r2SCAN run on TiRh2Ge [I4/mmm] finished: Rh 4d PDOS per atom integrated over occupied states = 8.3, E_F-referenced center of mass of the occupied Rh 4d partial DOS = -3.42 eV, Ti 3d PDOS per atom integrated over occupied states = 2.8, E_F-referenced center of mass of the occupied Ti 3d partial DOS = -2.97 eV, Ge 4s PDOS per atom integrated over occupied states = 1.4, E_F-referenced center of mass of the occupied Ge 4s partial DOS = -10.18 eV
r2SCAN+U run on V2PuRb3O8 [P-3m1] finished: Rb 4p PDOS per atom integrated over occupied states = 5.9, occupied Rb 4p band centre relative to the VBM = -11.07 eV, Pu 6d PDOS per atom integrated over occupied states = 1.2, occupied Pu 6d band centre relative to the VBM = -4.76 eV, Pu 5f PDOS per atom integrated over occupied states = 5.2, occupied Pu 5f band centre relative to the VBM = -0.48 eV
r2SCAN+U run on PuUK2O6 [Fm-3m] finished: Pu 6d PDOS per atom integrated over occupied states = 1.4, occupied Pu 6d band centre relative to the VBM = -3.44 eV, Pu 5f PDOS per atom integrated over occupied states = 4.8, occupied Pu 5f band centre relative to the VBM = -1.39 eV, O 2p PDOS per atom integrated over occupied states = 4.7, occupied O 2p band centre relative to the VBM = -2.68 eV
r2SCAN run on RhY3Se2 [Immm] finished: Y 4d PDOS per atom integrated over occupied states = 2.0, E_F-referenced center of mass of the occupied Y 4d partial DOS = -2.97 eV, Rh 4d PDOS per atom integrated over occupied states = 8.5, E_F-referenced center of mass of the occupied Rh 4d partial DOS = -2.52 eV, Se 4p PDOS per atom integrated over occupied states = 4.7, E_F-referenced center of mass of the occupied Se 4p partial DOS = -4.42 eV
r2SCAN+rVV10 run on C17H13Cl2NO4 [P-1] finished: C 2p PDOS per atom integrated over occupied states = 2.6, occupied C 2p band centre relative to the VBM = -5.13 eV, H 1s PDOS per atom integrated over occupied states = 0.7, occupied H 1s band centre relative to the VBM = -5.66 eV, O 2p PDOS per atom integrated over occupied states = 4.4, occupied O 2p band centre relative to the VBM = -4.09 eV
r2SCAN+U run on CaLaFeTaO6 [Pc] finished: La 5d PDOS per atom integrated over occupied states = 1.2, occupied La 5d band centre relative to the VBM = -4.47 eV, La 4f PDOS per atom integrated over occupied states = 0.2, occupied La 4f band centre relative to the VBM = -3.38 eV, Fe 3d PDOS per atom integrated over occupied states = 6.1, occupied Fe 3d band centre relative to the VBM = -3.48 eV
r2SCAN run on AlGaIr2Fe2Hf2 [P-4m2] finished: Ga 4s PDOS per atom integrated over occupied states = 1.1, occupied Ga 4s band centre relative to the VBM = -7.84 eV, Ga 4p PDOS per atom integrated over occupied states = 2.4, occupied Ga 4p band centre relative to the VBM = -4.01 eV, Al 3p PDOS per atom integrated over occupied states = 2.4, occupied Al 3p band centre relative to the VBM = -3.92 eV
r2SCAN run on CoMnScP2 [I-4m2] finished: Sc 3d PDOS per atom integrated over occupied states = 2.0, E_F-referenced center of mass of the occupied Sc 3d partial DOS = -2.81 eV, Mn 3d PDOS per atom integrated over occupied states = 6.2, E_F-referenced center of mass of the occupied Mn 3d partial DOS = -2.01 eV, Co 3d PDOS per atom integrated over occupied states = 8.0, E_F-referenced center of mass of the occupied Co 3d partial DOS = -2.46 eV